Calculations on Al2PAs (R3m) with GGA-PBEsol (remark: without LO-TO splitting) yield a top optical phonon of 416 cm-1.
Calculations on alpha′-NaV2O5 (at a pressure of 12 GPa) with PBE0 yield a net moment of 0.12 μB/atom.
With PBE+U, we obtain for orthorhombic perovskite sodium trifluoromanganate a net moment of 0.00 μB/atom.
Calculations on InAlPSb (R3m, #160) with GGA-PBEsol yield a density of 4.495 g/cm³, a mean distance to the nearest neighbour of 2.486 Å, a lattice constant a of 4.262 Å, a lattice constant c of 20.75 Å and a mean distance from the Al site to its first shell of neighbours of 2.360 Å.
Calculations on CdHgZnSe3 (Imm2, #44) (uniaxially strained by -1.5% along [100]) with GGA-PBEsol yield an energy relative to the unstrained cell of 1.012 meV/atom and a uniaxial stress, positive in tension of -0.783 GPa.
Calculations on Sc3P2 (P4/m, #83) (-1% biaxial strain parallel to (001)) with GGA-PBE yield a strain normal to the (001) plane of 0.746 %.
With PET-OMAD-S (machine-learned potential), we obtain for Sn2Ge2Se3Te (P4/mmm, #123) an energy of formation of -0.26 eV/atom.
With PET-OMat-S (machine-learned potential), we obtain for Fe4Pt3Pd (Cmmm, #65) (+0.5% biaxial strain parallel to (010)) an energy relative to the unstrained cell of 0.833 meV/atom and a mean in-plane stress, positive in tension of 1.890 GPa.
With GGA-PBE, we obtain for B6Sb (R-3m, #166) a volume of 10.4 Å³/atom.
With GGA-PBEsol, we obtain for indium monobismuthide (InBi) (P63mc, #186) (remark: doubtful) a density of states within about 0.2 eV of the Fermi level of 0.045 states/eV per atom.
With PET-OMAD-S (machine-learned potential), we obtain for TiSi3C4 (P3m1, #156) a bulk modulus of 195 GPa.
Calculations on silicon(IV) sulfide (SiS2) (P6222, #180) with PET-OMAD-S+D3(BJ) (machine-learned potential) yield a lowest optical phonon at the zone centre (negative if imaginary) of -63.71 cm⁻¹.